BaAc2PtO5 [P4/mbm, No. 127]; DFT-r2SCAN; electron band mass 0.75 m_e
Bi (bismuth) [I4/mmm, No. 139]; r2SCAN+rVV10; color coordinate L* 92; a* 0.00; b* value 2; CIELAB chroma 2
La3Cu3Sb4 [I-43d, No. 220]; DFT-r2SCAN; Sb 5s PDOS per atom integrated over occupied states 1.6; VBM-referenced center of mass of the occupied Sb 5s partial DOS -9.21 eV; Sb 5p PDOS per atom integrated over occupied states 3.7; VBM-referenced center of mass of the occupied Sb 5p partial DOS -2.39 eV
TiNi12Sn3 [P4/mmm]; DFT-r2SCAN; reflectivity (450 nm) 55 %; reflectivity (550 nm) 61 %; reflectivity (633 nm) 68 %; reflectivity (650 nm) 68 %